DFT results

rev-vdW-DF2 gives the reaction Ru(C6H6)(chd)* → Ru(C6H6)* + chd* on Ru(0001) precovered with 10.1 H per nm² (1.59 nm² cell, chd: 1,3-cyclohexadiene) (remark: this method missed its lab check on clean surfaces' barriers; the search may have missed a lower arrangement of the layer; the clean surface's value is doubtful; only an estimate, as no saddle converged; it binds differently on the clean surface) a ΔE$_a$,app (covered − clean), with gas-phase reference states of 4.23 eV.